Calculated properties

compound & space group & functional & lowest ω_opt(Γ) (< 0 if imaginary) [cm⁻¹] \\
\hline
InScN2 & P3m1 & LDA & 84.32 \\